First-principles data

dried amorphous SiO2, with strained, exposed Si and 1.4 free OH per nm², surface O atom (bonded to H and Si; donating an H bond to O; 1.9 Å below the adsorbate-free surface's top heavy atom) beside reacted iPrOH (split into C3H7O (on Si) and H (on O)), coverage 0.69 per nm² by r2SCAN+rVV10 (remark: one small patch, and a learned potential made the glass; the surface is metastable, as it has a lower form; other products may be lower) -> O–H bond length 0.97 Å, O–Si bond length 1.61 Å, donated H-bond length (H···O) 1.82 Å
amorphous Al₂O₃ with a surface OH density of 7.2 nm⁻², surface O atom (bonded to H and Al, and to In of the adsorbate; 0.1 Å below the adsorbate-free surface's top heavy atom) beside reacted InMe3 (split into C2H6In (on O) and CH3 (on Al)), coverage 0.90 × 10¹⁴ cm⁻² by r2SCAN+rVV10 (remark: one small patch, and a learned potential made the glass; the surface is metastable, as it has a lower form; other products may be lower) -> O–H bond length 0.96 Å, O–Al bond length 1.76 Å, bond length between surface O and adsorbate In 2.30 Å
bare (1̄11) surface of monoclinic HfO₂, O atom (bonded to H and C, and to Hf of the surface) of intact adsorbed hexafluoroacetylacetone (enol), coverage 0.76 × 10¹⁴ cm⁻² by r2SCAN+rVV10 (remark: at best metastable, as a reacted form is lower) -> O–H bond length 0.97 Å, O–C bond length 1.47 Å, distance from adsorbate O to the bonded surface Hf atom 2.41 Å, vertical distance above the highest heavy atom of the adsorbate-free surface 1.4 Å
bare AlN(101̄0) surface, O atom (in OH; bonded to H, and to Al of the surface) of reacted H2O (split into OH (on Al) and H (on N)), coverage 1.08 × 10¹⁴ cm⁻² by r2SCAN+rVV10 (remark: other products may be lower) -> O–H bond length 0.96 Å, distance from adsorbate O to the bonded surface Al atom 1.72 Å, vertical distance above the highest heavy atom of the adsorbate-free surface 1.8 Å
hydroxylated anatase TiO2(001), with 4.7 terminal OH per nm², surface O atom (bonded to H and 2 Ti, and to Ti of the adsorbate; 1.2 Å below the adsorbate-free surface's top heavy atom) beside the adsorbed product of the step O-Ti(OiPr)3* + H2O → O-Ti(OH)(OiPr)2* + iPrOH (earlier: Ti(OiPr)4 binds at O-H and loses OiPr as iPrOH), coverage 0.78 per nm² by r2SCAN+rVV10 (remark: the real surface's full reconstruction is left out; the product may have lower forms) -> O–H bond length 0.97 Å, d_min(O–Ti) 2.13 Å, longest O-Ti bond distance 2.38 Å, bond length between surface O and adsorbate Ti 2.08 Å
bare (1̄11) surface of monoclinic ZrO₂, surface O atom (bonded to H and 2 Zr; donating an H bond to O; 0.1 Å above the adsorbate-free surface's top heavy atom) beside reacted H2O (split into OH (on Zr) and H (on O)), coverage 0.75 × 10¹⁴ cm⁻² by r2SCAN+rVV10 (remark: other products may be lower) -> O–H bond length 0.99 Å, d_min(O–Zr) 2.15 Å, longest O-Zr bond distance 2.20 Å, donated H-bond length (H···O) 1.80 Å
bare MgO(100) surface, O atom (bonded to H and C, and to Mg of the surface) of intact adsorbed HCOOH, coverage 0.71 × 10¹⁴ cm⁻² by r2SCAN+rVV10 (remark: at best metastable, as a reacted form is lower) -> O–H bond length 0.97 Å, O–C bond length 1.50 Å, distance from adsorbate O to the bonded surface Mg atom 2.08 Å, vertical distance above the highest heavy atom of the adsorbate-free surface 2.0 Å
clean (111) surface of rhodium, O atom (bonded to H and C, and to Rh of the surface) of intact adsorbed MeOH, coverage 1.01 × 10¹⁴ cm⁻² by r2SCAN+rVV10 -> O–H bond length 0.97 Å, O–C bond length 1.44 Å, distance from adsorbate O to the bonded surface Rh atom 2.21 Å, vertical distance above the highest heavy atom of the adsorbate-free surface 2.3 Å
OH/H-terminated Si₀.₅Ge₀.₅(100) (OH on Si and H on Ge of each dimer, alternating sides along the row), O atom (in C2H4O2; bonded to H and C; accepting an H bond from O) of reacted acetic acid (inserted into a surface Ge-Si bond), coverage 0.82 × 10¹⁴ cm⁻² by r2SCAN+rVV10 (remark: one random arrangement of the alloy; other products may be lower) -> O–H bond length 0.97 Å, O–C bond length 1.43 Å, H···A distance as acceptor A in O–H···A 2.17 Å, vertical distance above the highest heavy atom of the adsorbate-free surface 0.3 Å
amorphous InGaZnO₄ with a surface OH density of 6.9 nm⁻², surface O atom (bonded to H and Ga, and to Ti of the adsorbate; 0.9 Å below the adsorbate-free surface's top heavy atom) beside intact adsorbed Ti(NMe2)4, coverage 0.86 × 10¹⁴ cm⁻² by r2SCAN+rVV10 (remark: one small patch, and a learned potential made the glass; the surface is metastable, as it has a lower form) -> O–H bond length 0.96 Å, O–Ga bond length 1.97 Å, bond length between surface O and adsorbate Ti 2.07 Å
Ir(111) slab with a p(2×2) array of O adatoms in threefold fcc positions (¼ monolayer), surface O atom (bonded to H, and to Si of the adsorbate; 2.0 Å above the adsorbate-free surface's top heavy atom) beside reacted SiH2Cl2 (split into ClHSi (on Ir and O), OH (with O from the slab, with no bond to the surface) and Cl (on Ir)), coverage 0.98 × 10¹⁴ cm⁻² by r2SCAN+rVV10 (remark: other products may be lower) -> O–H bond length 0.96 Å, bond length between surface O and adsorbate Si 1.64 Å
clean (010) face of orthorhombic NiSi (Pnma, shortest axis b), O atom (bonded to H and O) of intact adsorbed H2O2, coverage 0.89 × 10¹⁴ cm⁻² by r2SCAN+rVV10 (remark: the thin slab distorts; the surface is metastable, as it has a lower form; at best metastable, as a reacted form is lower) -> O–H bond length 1.00 Å, interatomic distance between bonded O atoms 1.47 Å, vertical distance above the highest heavy atom of the adsorbate-free surface 2.6 Å
gaseous butylphosphonic acid (BuPO3H2), O atom (bonded to H and P; one of 2 alike), isolated molecule by r2SCAN+rVV10 -> O–H bond length 0.96 Å, O–P bond length 1.60 Å
O(2×1)/Mo(110) with threefold-hollow adsorption at θ_O = 0.5, O atom (bonded to H and C; donating an H bond to O) of intact adsorbed CF3COOH, coverage 0.89 × 10¹⁴ cm⁻² by r2SCAN+rVV10 (remark: at best metastable, as a reacted form is lower) -> O–H bond length 1.09 Å, O–C bond length 1.27 Å, donated H-bond length (H···O) 1.38 Å, vertical distance above the highest heavy atom of the adsorbate-free surface 2.3 Å
silicon (100) surface in the 2×1 reconstruction with one hydrogen atom bonded to each dimer atom, O atom (in C5H9O2; bonded to H and C; donating an H bond to O) of reacted acetylacetone (enol) (turned into C5H9O2 (with H from the slab, on Si)), coverage 0.85 × 10¹⁴ cm⁻² by r2SCAN+rVV10 (remark: other products may be lower) -> O–H bond length 0.97 Å, O–C bond length 1.36 Å, donated H-bond length (H···O) 1.82 Å, vertical distance above the highest heavy atom of the adsorbate-free surface 3.5 Å
clean (0001) surface of ruthenium, O atom (bonded to H and C, and to Ru of the surface; donating an H bond to O) of intact adsorbed acetylacetone (enol), coverage 0.99 × 10¹⁴ cm⁻² by r2SCAN+rVV10 -> O–H bond length 1.01 Å, O–C bond length 1.41 Å, distance from adsorbate O to the bonded surface Ru atom 2.21 Å, donated H-bond length (H···O) 1.58 Å, vertical distance above the highest heavy atom of the adsorbate-free surface 2.2 Å